Calculated properties

amorphous Si2N2O with 1.7 NH2, 3.4 OH and 3.4 NH per nm², after adsorbing 5.1 HF per nm², 1.18 nm² cell / r²SCAN+rVV10 (remark: a rebuilt layer, which a real surface needn't reach; from a provisional projection; one patch of a glass that a learned potential made; the starting surface has a lower form) / mean Si–N back-bond ICOHP on the unmodified surface (bonds that stay intact, surface Si later lifted and bonded to 1 added F): -8.19 eV / mean ICOHP of unbroken Si–N backbonds after surface modification (lifted surface Si bound to 1 added F): -8.44 eV
GaN(10-10), with one NH2 on each top Ga and one H on each top N, after adsorbing 4.1 HF per nm², 0.99 nm² cell / r²SCAN+rVV10 (remark: from a provisional projection) / initial-state average ICOHP of the back bonds to N left unbroken, for surface Ga that gains 2 added F neighbors: -5.46 eV / mean ICOHP of remaining gallium–nitrogen back bonds after the modification at surface Ga attached to 2 added F: -5.14 eV